Simulation summary

r2SCAN meta-GGA gives Th(SO4)(OH)2 (Pnma, #62) a highest phonon frequency of 3738 cm-1, a highest longitudinal phonon frequency at gamma of 3738 cm-1, a mean phonon frequency of 676 cm-1, a Debye temperature of the mean phonon frequency of 1297 K, a widest phonon gap of 2489 cm-1 and a zero point energy of 125.7 meV/atom.

HSE06 with spin–orbit coupling predicts that holes in Ag2B2Se3S (C2, #5) has a Seebeck coefficient at 600 K (doping 1e+18 per cm³) of 695 μV/K, a Seebeck coefficient at 600 K (doping 1e+19 per cm³) of 498 μV/K, a Seebeck coefficient at 600 K (doping 1e+20 per cm³) of 312 μV/K and a Seebeck coefficient at 600 K (doping 1e+21 per cm³) of 152 μV/K.